Simulation summary

We ran HSE06 on SnZnS2 (P63mc) (on the lattice of SnZnSe2) and found that its electron effective mass m* is 0.47 m₀.

When PbSrPBr (R3m) (+1.5% uniaxial strain along [1-100], other dimensions held) is calculated with vdW-DF-cx, the electron effective mass m* is 0.29 m₀.

We ran r²SCAN+D4 on LiSb3O4F2 (Amm2) (remark: doubtful) and found that its electron effective mass m* is 0.67 m₀.

When ZrGeO4 (I41/a) (+6.75% shear strain between [100] and [001]) is calculated with mBJ (remark: doubtful), the electron effective mass m* is 1.51 m₀.

When C18H8N4O2 (C2/m) is calculated with r²SCAN+D3(BJ)-ATM (remark: doubtful), the electron effective mass m* is 1.48 m₀.

We ran SG4 on C2H5O3Re (P21/c) (at 6 GPa) and found that its electron effective mass m* is 3.03 m₀.

When C28H16N2 (C2/c) is calculated with r²SCAN+D3(BJ)-ATM (remark: doubtful), the electron effective mass m* is 4.60 m₀.

We ran PBEsol+D3(BJ) on PbH3Br (Cmc21) and found that its electron effective mass m* is 0.26 m₀.

When NaLaTi2O6 (P4/mmm) is calculated with SCAN (remark: doubtful), the electron effective mass m* is 0.66 m₀.

We ran r²SCAN on NaAgGa2S4 (I-42m) and found that its electron effective mass m* is 0.23 m₀.

We ran EV93 on In2Al5P3As4 (R3m) (at 4 GPa) and found that its electron effective mass m* is 0.37 m₀.

When CuNCO (P21/m) is calculated with rev-vdW-DF2, the electron effective mass m* is 1.21 m₀.

When NaScTi2O6 (R3) is calculated with HSE06 (remark: doubtful), the electron effective mass m* is 1.52 m₀.

When CCl3F3Si (C2/m) (at 2 GPa) is calculated with r²SCAN+D3(BJ), the electron effective mass m* is 1.66 m₀.

When PbGe2Cl6 (C2/m) (-1% uniaxial strain along [100]) is calculated with r²SCAN, the electron effective mass m* is 0.54 m₀.

When MgS (Cmcm) is calculated with rVV10, the electron effective mass m* is 0.23 m₀.